[PET-OMat-S (machine-learned potential)] Ga₃Al₃P₂Sb₄ (P3m1, #156) (remark: without LO-TO splitting): highest zone-center phonon frequency = 404 cm-1